DFT results

| Compound | System | Method | Remark | Quadrupole coupling C_Q of ¹⁷O [MHz] |
|---|---|---|---|---|
| amorphous InGaZnO4 | O atom (bonded to 1 In, 1 Ga and 2 Zn at 1.86 to 2.20 Å), defect-free, quenched sample 6 | HSE06 on r2SCAN geometries | such values missed their lab check; a learned potential made the glass | -2.91 |